{"formula": "reaction Mo(CH2CHCH2)Cp(CO)2* → Mo(CH2CHCH)Cp(CO)2* + H* on Mo(110) precovered with 11.4 H per nm²", "case": "1.75 nm² cell", "xc": "harmonic transition-state theory on r2SCAN+rVV10//rev-vdW-DF2", "remark": "the same calculation in rev-vdW-DF2 missed its lab check on clean surfaces' barriers; may be too fast, as any rise to the separated fragments isn't counted", "log10 of the reaction probability per collision from the gas (300 °C, if the layer doesn't block it)": 0.0}
{"formula": "m-HfO₂(1̄11), clean surface", "case": "etch step HF(g) → F (on 1 Hf) + H (on 1 O) (HF splitting its H-F bond, starting over Hf and O), 1.31 nm² cell", "xc": "RPBE//r2SCAN+rVV10", "remark": "not checked against measurements", "adsorption energy before reaction (negative if bound) [eV]": 0.10, "reaction energy (from the separated reactants to the product) [eV]": -1.48}